Simulation summary

Formula	Space group	System	Theory	Remark	Result
monoclinic HfO₂	-	As_O, on the O site with 3 Hf neighbours at a mean 2.08 Å, net spin 0 μB at charge +7 and 1 μB at charge +6	DD-r²SCAN	it has rearranged away from the named sites; one charge is never the lowest (negative U); an unsure charge correction; such values missed their lab check	vertical emission energy for recombination of a conduction band electron with the defect in charge state +7 1.57 eV; Franck-Condon photoionization energy for electron release from charge +6 6.37 eV
diamond cubic Si	Fd-3m	B on Si's site next to Zn on Si's site, net spin 1 μB at charge 0 and 0 μB at charge -1	HISS	the spin is unsure; such values missed their lab check	vertical emission energy for recombination of a conduction band electron with the defect in charge state 0 0.89 eV; Franck-Condon photoionization energy for electron release from charge -1 1.22 eV; vertical emission energy for radiative hole capture at charge state -1 0.19 eV; vertical photoionisation energy for hole release from charge state 0 0.53 eV
4H-SiC	-	Hᵢ-C_Si complex, on the hexagonal site of Si, net spin 0 μB at charge +1 and 1 μB at charge 0, in a metastable form at charge +1	HSE06	such energies were too low in their lab check	vertical emission energy for recombination of a conduction band electron with the defect in charge state +1 1.37 eV; Franck-Condon photoionization energy for electron release from charge 0 2.04 eV; vertical emission energy for radiative hole capture at charge state 0 1.10 eV; vertical photoionisation energy for hole release from charge state +1 1.77 eV
β-Si₃N₄	P6₃/m	Nb_Si, net spin 0 μB at charge +1 and 1 μB at charge 0	HSE06	such energies were too low in their lab check	vertical emission energy for recombination of a conduction band electron with the defect in charge state +1 2.50 eV; Franck-Condon photoionization energy for electron release from charge 0 3.93 eV; vertical emission energy for radiative hole capture at charge state 0 1.83 eV; vertical photoionisation energy for hole release from charge state +1 3.26 eV